Relaxed structures from a DFT study of the step O-HfCl3* + MeNH2 → O-HfCl2(NHMe)* + HCl (earlier: HfCl4 binds at O-H and loses Cl as HCl) on α-cristobalite SiO2(101) with 4.9 single silanols per nm²

They can include metastable forms, forms that only their symmetry keeps from distorting, and reference structures, such as a clean host or a free molecule. Many lattices were held, and may come from another functional. Learned potentials proposed many of the starting structures, and made any amorphous part.

A slab (1 C, 2 Cl, 19 H, 1 Hf, 1 N, 64 O and 32 Si atoms), relaxed in r2SCAN+rVV10 with the first 40 atoms held:
120
Lattice="12.8567 0 0 -2.0524 12.6918 0 0 0 21" pbc="T T F"
H 7.08 2.814 4.75
H 3.353 5.987 4.75
H -0.375 9.16 4.75
H 8.755 12.333 4.75
H 1.73 0.184 5.224
H 10.859 3.357 5.224
H 7.132 6.53 5.224
H 3.405 9.703 5.224
O 5.86 1.102 6.082
Si 6.589 2.542 6.105
O 2.133 4.275 6.082
Si 2.862 5.715 6.105
O 11.262 7.448 6.082
Si -0.866 8.888 6.105
O 7.535 10.621 6.082
Si 8.264 12.061 6.105
O 9.266 0.518 6.524
O 5.539 3.691 6.524
O 1.812 6.864 6.524
O 10.942 10.037 6.524
Si 2.254 0.294 6.593
O 0 2.816 6.648
Si 11.383 3.467 6.593
O 9.129 5.989 6.648
Si 7.656 6.64 6.593
O 5.402 9.162 6.648
Si 3.929 9.813 6.593
O 1.675 12.335 6.648
O 2.383 1.84 7.04
O 11.512 5.013 7.04
O 7.785 8.186 7.04
O 4.058 11.358 7.04
Si 5.232 0.017 7.095
Si 1.505 3.19 7.095
Si 10.634 6.363 7.095
Si 6.907 9.536 7.095
O 7.806 2.577 7.164
O 4.078 5.75 7.164
O 0.351 8.923 7.164
O 9.48 12.096 7.164
Si 9.107 1.719 7.602
O 10.408 2.676 7.618
Si 5.377 4.893 7.604
O 6.681 5.848 7.617
Si 1.648 8.062 7.597
O 2.953 9.018 7.619
Si 10.783 11.238 7.602
O -0.773 12.197 7.615
O 5.248 0.674 8.57
O 1.54 3.835 8.571
O 10.638 6.997 8.579
O 6.925 10.172 8.582
O 8.925 1.132 9.101
O 5.179 4.328 9.105
O 1.426 7.454 9.076
O 10.613 10.658 9.099
Si 4.577 0.416 10.011
O 0.083 2.166 9.974
Si 0.872 3.581 10.013
O 9.224 5.342 10.045
Si 10.003 6.764 10.044
O 5.532 8.467 10
Si 6.307 9.887 10.042
O 1.778 11.673 9.97
O -0.148 4.786 10.347
O 3.568 1.608 10.394
O 8.992 7.973 10.397
O 5.258 11.072 10.418
Si 9.435 1.344 10.626
Si 5.675 4.511 10.637
Si 1.942 7.648 10.595
Si -1.734 10.875 10.624
O 7.144 3.876 10.839
O 3.414 7.004 10.778
O 10.902 0.727 10.868
O 2.101 9.215 10.948
O -0.267 10.242 10.857
O 9.528 2.904 11.011
O -1.604 12.445 10.981
O 5.773 0.427 11.114
Si 12.451 1.115 11.114
O 2.026 3.593 11.143
Si 8.678 4.276 11.143
O 5.793 6.067 11.062
O 11.189 6.785 11.141
Si 4.935 7.435 11.099
Si 1.287 10.604 11.093
O 7.466 9.931 11.162
Si 3.346 2.746 11.543
Si -0.366 5.901 11.506
Si 8.817 9.11 11.549
Si 5.044 12.277 11.458
O 8.384 0.54 11.578
O 4.637 3.724 11.592
O 0.92 6.887 11.588
O 10.07 10.126 11.586
O 5.126 8.216 12.513
O 1.644 11.232 12.534
O -0.189 1.792 12.58
O 8.795 4.894 12.637
O -0.702 5.183 12.924
H 0.697 1.703 12.96
O 3.018 2.097 12.981
H 9.681 5.072 12.977
O 8.705 8.477 13.029
O 4.654 11.637 12.953
H 6.361 1.826 13.077
H -0.368 4.29 13.064
H 8.022 7.82 13.185
H 4.572 8.044 13.281
H 5.184 10.885 13.263
H 3.732 1.62 13.485
C 6.176 1.8 14.152
Hf 2.638 11.576 14.162
H 5.916 2.82 14.449
N 5.078 0.874 14.464
H 7.11 1.526 14.654
Cl 3.887 9.766 15.123
H 4.64 1.155 15.339
Cl 0.884 11.565 15.709

A slab (1 C, 2 Cl, 19 H, 1 Hf, 1 N, 64 O and 32 Si atoms), relaxed in rev-vdW-DF2 with the first 40 atoms held:
120
Lattice="12.8567 0 0 -2.0524 12.6918 0 0 0 21" pbc="T T F"
H 7.08 2.814 4.75
H 3.353 5.987 4.75
H -0.375 9.16 4.75
H 8.755 12.333 4.75
H 1.73 0.184 5.224
H 10.859 3.357 5.224
H 7.132 6.53 5.224
H 3.405 9.703 5.224
O 5.86 1.102 6.082
Si 6.589 2.542 6.105
O 2.133 4.275 6.082
Si 2.862 5.715 6.105
O 11.262 7.448 6.082
Si -0.866 8.888 6.105
O 7.535 10.621 6.082
Si 8.264 12.061 6.105
O 9.266 0.518 6.524
O 5.539 3.691 6.524
O 1.812 6.864 6.524
O 10.942 10.037 6.524
Si 2.254 0.294 6.593
O 0 2.816 6.648
Si 11.383 3.467 6.593
O 9.129 5.989 6.648
Si 7.656 6.64 6.593
O 5.402 9.162 6.648
Si 3.929 9.813 6.593
O 1.675 12.335 6.648
O 2.383 1.84 7.04
O 11.512 5.013 7.04
O 7.785 8.186 7.04
O 4.058 11.358 7.04
Si 5.232 0.017 7.095
Si 1.505 3.19 7.095
Si 10.634 6.363 7.095
Si 6.907 9.536 7.095
O 7.806 2.577 7.164
O 4.078 5.75 7.164
O 0.351 8.923 7.164
O 9.48 12.096 7.164
Si 9.109 1.714 7.624
O 10.417 2.677 7.649
Si 5.378 4.888 7.625
O 6.69 5.849 7.648
Si 1.649 8.058 7.62
Si 10.784 11.234 7.624
O -0.764 12.197 7.646
O 2.962 9.018 7.65
O 5.248 0.681 8.584
O 1.544 3.847 8.581
O 10.636 7.009 8.591
O 6.929 10.181 8.594
O 8.917 1.112 9.128
O 5.167 4.304 9.13
O 1.413 7.439 9.106
O 10.596 10.643 9.128
Si 4.567 0.418 10.032
O 0.088 2.151 9.99
Si 0.864 3.587 10.029
O 5.532 8.453 10.021
O 1.781 11.655 9.992
O 9.222 5.332 10.068
Si 9.992 6.773 10.065
Si 6.297 9.893 10.061
O 3.533 1.607 10.411
O -0.183 4.787 10.357
O 8.959 7.981 10.418
O 5.221 11.075 10.427
Si 1.952 7.622 10.634
Si 9.451 1.321 10.661
Si 5.688 4.481 10.669
Si -1.726 10.852 10.66
O 3.426 6.947 10.805
O 10.92 0.673 10.899
O 7.159 3.816 10.861
O -0.26 10.179 10.874
O 9.581 2.89 11.049
O 2.145 9.195 11
O -1.553 12.429 11.026
O 5.842 6.047 11.094
Si 4.951 7.409 11.134
Si 1.295 10.58 11.13
O 5.76 0.453 11.159
Si 12.472 1.097 11.152
O 2.016 3.625 11.18
Si 8.694 4.254 11.182
O 11.181 6.817 11.178
O 7.447 9.961 11.207
Si -0.386 5.895 11.544
Si 5.029 12.275 11.498
O 8.39 0.528 11.632
Si 3.327 2.743 11.583
O 4.644 3.707 11.649
O 0.925 6.866 11.648
Si 8.797 9.112 11.596
O 10.071 10.12 11.646
O -0.176 1.791 12.627
O 5.141 8.189 12.565
O 1.622 11.224 12.584
O 8.792 4.872 12.691
H 0.725 1.71 13.005
O 2.976 2.084 13.027
H 9.689 5.047 13.038
O -0.752 5.155 12.96
O 4.632 11.625 13.001
H -0.415 4.249 13.091
O 8.673 8.468 13.086
H 6.347 1.817 13.162
H 7.948 7.841 13.243
H 4.566 8.013 13.329
H 5.178 10.873 13.317
H 3.698 1.61 13.549
C 6.154 1.782 14.243
Hf 2.6 11.556 14.232
N 5.032 0.868 14.539
H 5.907 2.81 14.554
H 7.087 1.484 14.751
Cl 3.872 9.753 15.192
H 4.594 1.146 15.426
Cl 0.834 11.525 15.772

A slab (1 C, 2 Cl, 19 H, 1 Hf, 1 N, 64 O and 32 Si atoms), relaxed in PBEsol with the first 40 atoms held:
120
Lattice="12.8567 0 0 -2.0524 12.6918 0 0 0 21" pbc="T T F"
H 7.08 2.814 4.75
H 3.353 5.987 4.75
H -0.375 9.16 4.75
H 8.755 12.333 4.75
H 1.73 0.184 5.224
H 10.859 3.357 5.224
H 7.132 6.53 5.224
H 3.405 9.703 5.224
O 5.86 1.102 6.082
Si 6.589 2.542 6.105
O 2.133 4.275 6.082
Si 2.862 5.715 6.105
O 11.262 7.448 6.082
Si -0.866 8.888 6.105
O 7.535 10.621 6.082
Si 8.264 12.061 6.105
O 9.266 0.518 6.524
O 5.539 3.691 6.524
O 1.812 6.864 6.524
O 10.942 10.037 6.524
Si 2.254 0.294 6.593
O 0 2.816 6.648
Si 11.383 3.467 6.593
O 9.129 5.989 6.648
Si 7.656 6.64 6.593
O 5.402 9.162 6.648
Si 3.929 9.813 6.593
O 1.675 12.335 6.648
O 2.383 1.84 7.04
O 11.512 5.013 7.04
O 7.785 8.186 7.04
O 4.058 11.358 7.04
Si 5.232 0.017 7.095
Si 1.505 3.19 7.095
Si 10.634 6.363 7.095
Si 6.907 9.536 7.095
O 7.806 2.577 7.164
O 4.078 5.75 7.164
O 0.351 8.923 7.164
O 9.48 12.096 7.164
Si 9.111 1.718 7.62
O 10.416 2.677 7.637
Si 5.381 4.893 7.623
O 6.689 5.85 7.635
Si 1.647 8.059 7.613
O 2.959 9.017 7.639
Si 10.785 11.237 7.619
O -0.765 12.197 7.635
O 5.237 0.653 8.591
O 1.546 3.834 8.58
O 10.662 7.006 8.582
O 6.917 10.157 8.603
O 8.935 1.155 9.141
O 5.198 4.351 9.147
O 1.392 7.45 9.096
O 10.604 10.672 9.13
Si 4.563 0.41 10.044
O 0.085 2.138 9.98
Si 0.863 3.568 10.021
O 9.195 5.332 9.999
Si 9.99 6.755 10.032
O 5.476 8.475 10.032
O 1.759 11.661 10.04
Si 6.293 9.881 10.075
O -0.188 4.764 10.334
O 3.548 1.616 10.407
O 8.969 7.968 10.365
O 5.259 11.092 10.45
Si 1.9 7.624 10.63
Si 9.424 1.373 10.683
Si 5.655 4.544 10.702
Si 11.088 10.874 10.677
O 3.373 6.966 10.8
O -0.302 10.227 10.926
O 10.892 0.758 10.969
O 7.134 3.928 10.962
O 2.067 9.19 11.012
O 9.519 2.937 11.091
O -1.624 12.442 11.072
O 5.758 0.45 11.159
Si 12.455 1.137 11.179
O 2.006 3.61 11.172
Si 8.687 4.329 11.184
O 5.762 6.099 11.161
O 11.151 6.773 11.167
Si 4.878 7.461 11.159
O 7.443 9.906 11.217
Si 1.258 10.588 11.169
Si -0.411 5.858 11.52
Si 5.029 12.287 11.509
O 8.366 0.568 11.639
Si 3.322 2.74 11.578
O 4.615 3.728 11.645
O 0.88 6.846 11.632
Si 8.794 9.055 11.574
O 10.024 10.115 11.63
O 5.003 8.303 12.548
O -0.133 1.87 12.622
O 8.928 5.047 12.638
O 1.615 11.196 12.628
H 0.795 1.814 12.946
O -0.796 5.094 12.917
H 9.867 5.059 12.932
O 2.964 2.078 13.012
H -0.478 4.172 13.008
H 8.553 7.361 13.021
O 8.669 8.33 13.018
O 4.625 11.653 13.012
H 6.424 1.717 13.289
H 5.134 10.873 13.33
H 4.569 8.038 13.376
H 3.679 1.571 13.54
Hf 2.626 11.55 14.239
C 6.02 1.826 14.307
H 5.668 2.869 14.394
N 4.922 0.881 14.527
H 6.852 1.684 15.02
Cl 3.988 9.837 15.215
H 4.436 1.122 15.402
Cl 0.926 11.424 15.829
